At the DFT-PBEsol level, a neutral Pb-on-Te antisite (site 1 of 2) in Pb5SeTe4 in I4/mmm (30-atom cell) shows a mean outward shift of the defect site's first shell of neighbours of 0.005 Å and a largest shift of a host atom of 0.232 Å.

According to r2SCAN+D3(BJ), a neutral Se-site vacancy (next to 3 Ta) in TaMoS2Se2 in No. 160 (cell size N_atoms = 24) has a mean outward shift of the defect site's first shell of neighbours of 0.169 Å and a largest shift of a host atom of 0.407 Å.

According to HSE03, ordered Hg0.5Zn0.5Se0.5Te0.5 (11-20) in No. 156 (thickness t = 6.5 Å) has a calculated smallest direct gap of 1.954 eV.

At the DFT-PBEsol level, neutral Si on the Ge site in ordered Ge1.5Si1.5N4 in No. 146 (cell size N_atoms = 28) shows a calculated widest gap near the Fermi level of 3.110 eV and a calculated gap between filled and empty levels of 3.110 eV.

At the r2SCAN+D3(BJ)-ATM level, a neutral In-site vacancy in Y3InN4 in No. 166 (+1.2% biaxial strain in the (0001) plane (cubic {111}), 32-atom supercell, referenced to the pure elements) (remark: doubtful) shows a defect formation energy of 5.87 eV.

At the SevenNet-0+D3(BJ) (machine-learned potential) level, Ga3AsP2O12 in C2 shows a shear modulus (Hill average) of 25.17 GPa, a Young's modulus (Hill average) of 61.73 GPa, a highest zone-centre vibration of the computed cell of 1120 cm⁻¹, an energy of mixing from GaPO4 and GaAsO4 in the P3121 structure of 1.690 meV/atom, a Poisson's ratio (Hill average) of 0.226 and a longitudinal speed of sound in a polycrystal of 4.361 km/s.

According to DFT-PBE, ordered Co2Hf0.5Zr0.5Si2 in No. 65 has a volume of 13.6 Å³/atom.

At the DFT-PBE level, Cs4HFI2 in No. 65 shows a mean electron mass of 0.62 m_e.

At the DFT-PBE level, ordered AgI0.5Br0.5 (100) in No. 129 (thickness t = 8.6 Å) shows an ionization energy of 5.73 eV.

According to r2SCAN+rVV10, a two-dimensional crystal of Sn2PtS3Se3 in No. 8 (layer count 2) (remark: doubtful) has an ionization energy of 6.08 eV.

At the DFT-PBEsol level, ordered InP0.5As0.5 (11-20) in No. 156 (thickness t = 4.2 Å) shows a calculated smallest direct gap of 1.825 eV.

According to MACE-MPA-0 (machine-learned potential), Sn5PbS4Se2 in No. 38 has a highest zone-centre vibration of the computed cell of 188.0 cm⁻¹.

According to HSE06@PBE, Ga2AlP2As (100) in No. 119 (thickness t = 3.9 Å) has a calculated band gap of 2.49 eV.

According to DFT-PBEsol, a neutral Mn-site vacancy in CrMnO4 in No. 65 (cell size N_atoms = 24) has a mean outward shift of the defect site's first shell of neighbours of 0.206 Å and a largest shift of a host atom of 0.268 Å.

According to DFT-PBEsol, neutral S on the Se site in ordered ZnS0.5Se0.5 in No. 160 (28-atom supercell, elemental reference states) has a defect formation energy of -0.33 eV.

According to DFT-PBE, ScZrCu2 in No. 123 has a density of states within about 0.2 eV of the Fermi level of 1.101 states/eV per atom and a mean Fermi velocity of 2.687 10⁵ m/s.